DFT results

We ran r2SCAN+U on CrBiTeO$_6$ in P$\bar{3}$1c (temperature: 600 K) and found that its median mean free path of heat-carrying phonons is 8.3 nm, its median group velocity of heat-carrying phonons is 2.4 km/s and its thermal-conductivity-weighted median phonon lifetime is 4.4 ps.
When AgSbO$_3$ in C2/m (temperature: 600 K) is calculated with r2SCAN meta-GGA, the median mean free path of heat-carrying phonons is 2.9 nm, the median group velocity of heat-carrying phonons is 2.3 km/s and the thermal-conductivity-weighted median phonon lifetime is 1.4 ps.